Simulation summary

MACE-MPA-0 (machine-learned potential) gives Ag2ScBSe4 [I-4] a volume of 24.0 Å³ per atom.
DFT-LDA gives rhombohedral yttrium lutetium aluminum oxide (Y2LuAlO6) [R-3] (on the lattice of La2LuAlO6) a calculated band gap of 3.90 eV.
HSE06 hybrid DFT gives Ba2MgCd3Ge4 [C222] (+1% biaxial strain in the (001) plane) a calculated band gap of 0.00 eV.
HSE03+SOC predicts that rhombohedral titanium tungsten nitride (TiW2N3) [R32] has a density of states within about 0.4 eV of the Fermi level of 0.278 states/eV per atom.